Calculated properties

HSE06 predicts that MgTiCl$_6$ in R$\bar{3}$, no. 148 has a calculated band gap of 3.2 eV. PBEsol gives SnSe in Pm$\bar{3}$m, no. 221 a calculated band gap of 0.0 eV. When SnSe (phase not stated) is measured, the band gap is 0.9 eV (indirect, bulk). HSE06 gives LiScTaCoCu2Al3 in Pm (+1.6% biaxial strain in the (001) plane, other dimensions held) a calculated band gap of 0.0 eV. MACE-MPA-0 (machine-learned potential) gives Ti$_7$Te in Fm$\bar{3}$m, no. 225 (lattice parameters set to Zr$_7$Te values) a shear modulus (Hill average) of 8.82 GPa, a Young's modulus (Hill average) of 21.75 GPa, an elastic constant C11 of 17.19 GPa, an elastic constant C12 of 11.74 GPa, an elastic constant C44 of 18.31 GPa and a Poisson's ratio (Hill average) of 0.233. SevenNet-l3i5 (machine-learned potential) predicts that ordered GaP$_{0.5}$As$_{0.25}$Sb$_{0.25}$ in P3m1, no. 156 (ε$_{biax}$ = +3% in the (0001) plane, all other strains zero) has an energy relative to the unstrained cell of 17.21 meV/atom and a mean in-plane stress, positive in tension of 3.618 GPa. PBEsol gives Hf$_3$WSi$_2$C$_6$ in P3m1, no. 156 a density of states within about 0.4 eV of the Fermi level of 0.326 states/eV per atom. PET-OMat-S (machine-learned potential) gives CoFeAs in P4/nmm, no. 129 a formation energy of -0.1 eV per atom. r2SCAN predicts that Zr$_6$Ge$_2$N in P$\bar{3}$1m, no. 162 (-1% (11$\bar{2}$0) biaxial strain) has a volume of 20 Å³ per atom. r2SCAN predicts that BAlPSb in Fmm2, no. 42 has a density of 4.098 g/cm³, a mean distance to the nearest neighbour of 2.203 Å, a lattice constant a of 7.548 Å, a lattice constant b of 7.584 Å and a lattice constant c of 21.58 Å. MACE-MPA-0 (machine-learned potential) gives Pt4Ni3Ga in I4/mmm a bulk modulus of 206 GPa. SevenNet-0 (machine-learned potential) predicts that ordered AgSbSe$_{0.5}$S$_{2.5}$ in Cm, no. 8 has a volume of 26 Å³ per atom. r²SCAN+SOC gives In$_5$BAs$_4$Sb$_2$ in P3m1, no. 156 a formation energy of -0.1 eV per atom. HSE06 predicts that W$_2$MoCo$_2$Ni$_7$ in C2/m, no. 12 (ε$_{biax}$ = -4.5% in the (010) plane, all other strains zero) has a calculated band gap of 0.0 eV. r2SCAN gives Sr$_2$FeIr$_4$Ge$_3$ in P$\bar{4}$m2, no. 115 a density of 10.86 g/cm³, a mean distance to the nearest neighbour of 2.647 Å, a lattice constant a of 4.226 Å, a lattice constant c of 10.43 Å and a mean distance from the Sr site to its 16 nearest neighbours of 3.302 Å. r2SCAN predicts that Rb$_2$KCrI$_6$ in P$\bar{3}$m1, no. 164 has a net magnetic moment of 0.3 μB per atom. PBEsol predicts that UNi$_2$B$_2$C in I4/mmm, no. 139 (uniaxial strain ε = +0.75% along [110]) has a volume of 10 Å³ per atom.